1. gadolinium chloride (P6$_{3}$/m, no. 176), (0001) slab, 6.1-Å-thick slab: revPBE magnetic moment 1.75 μB/atom
2. Cr1 Mn1 Te2 (P$\bar{3}$m1, no. 164), (10$\bar{1}$0) slab, 14.2-Å-thick slab: DFT-PBE magnetic moment 1.88 μB/atom
3. HfZrCrN3 (I4mm): DFT-PBE magnetic moment 0.43 μB/atom
4. Pt3 Se8 V1 (P$\bar{3}$m1, no. 164), atomically thin sheet, 2-layer: PBE+D3(BJ) magnetic moment 0.13 μB/atom
5. Fe1 Pb1 Ru2 (Fm$\bar{3}$m, no. 225), (1 1 0) slab, 6.6-Å-thick slab: DFT-PBEsol magnetic moment 0.86 μB/atom
6. MnZnBr4 (P2/m), sheet, 2 layers: hybrid DFT (HSE06) magnetic moment 0.83 μB/atom
7. As2 Ba1 Co2 (I4/mmm, no. 139): DFT-PBEsol magnetic moment 0.01 μB/atom
8. Ba2FeTaO6 (P4/mmm): MS2 (remark: not the ground state) magnetic moment 0.45 μB/atom
9. Fe1 Ni2 Pt1 (Imma, no. 74), (1 1 0) slab, 4.2-Å-thick slab: BLYP magnetic moment 1.16 μB/atom
10. B2 Co1 Fe1 (Pmn2$_{1}$, no. 31), (1 0 0) slab, 9.0-Å-thick slab: WC magnetic moment 0.30 μB/atom
11. C2 Mo3 N2 Ti1 (P3m1, no. 156): AM05 magnetic moment 0.02 μB/atom
12. TiSi, (001) film, about 10 Å thick, with Al for the outermost Si: DFT (LDA) magnetic moment 0.08 μB/atom